First-principles data

Task: estimate the r2SCAN result for La2Sn2O7 pyrochlore.
Answer: density 6.75 g/cm³, energy above competing phases -120 meV/atom and cohesive energy 5.93 eV/atom

Q: What does r2SCAN give for PbLuInS4 in Pnma?
A: The density is 6.45 g/cm³, the energy above competing phases is 3 meV/atom and the cohesive energy is 4.35 eV/atom.

Q: What does r2SCAN give for IrSi3 in P63/mmc?
A: The density is 7.66 g/cm³, the energy above competing phases is 657 meV/atom, the cohesive energy is 5.07 eV/atom and the states at Fermi level is 0.46 per eV per atom.
Measurements on it find a density of 8.45 g/cm³ (hexagonal, AsNa3 type).

Q: What does r2SCAN give for Cs2Lu2Sn3O10 in Cmcm?
A: The density is 5.69 g/cm³ and the cohesive energy is 5.22 eV/atom.

Task: estimate the r2SCAN result for CsInF4 in P4/mmm.
Answer: density 4.55 g/cm³, energy above competing phases 20 meV/atom and cohesive energy 4.02 eV/atom

Task: estimate the r2SCAN+rVV10 result for Ba3NbN3 in P63/m.
Answer: density 5.35 g/cm³, energy above competing phases 147 meV/atom and cohesive energy 4.95 eV/atom

Q: What does PBE give for ZrCu4Sn in F-43m?
A: The density is 8.42 g/cm³, the energy above competing phases is 126 meV/atom, the cohesive energy is 3.98 eV/atom and the states at Fermi level is 1.09 per eV per atom.

Task: estimate the optB86b-vdW result for LaO(OH) in Pmn21.
Answer: density 5.45 g/cm³
In experiments on LaO(OH) (monoclinic, P21/m), the density is 5360 kg/m³.

Task: estimate the r2SCAN result for CsRbAu in Cmcm.
Answer: density 3.64 g/cm³, energy above competing phases 83 meV/atom, cohesive energy 1.78 eV/atom and states at Fermi level 0.64 per eV per atom

Q: What does r2SCAN give for RbSnF3 in R3c?
A: The density is 4.06 g/cm³, the energy above competing phases is 41 meV/atom and the cohesive energy is 3.99 eV/atom.

Task: estimate the r2SCAN result for TaFeP in F-43m.
Answer: density 10.55 g/cm³, energy above competing phases 171 meV/atom and cohesive energy 5.90 eV/atom

Task: estimate the PBEsol result for LiRu2B2 in P4/mbm.
Answer: density 8.10 g/cm³ and states at Fermi level 0.44 per eV per atom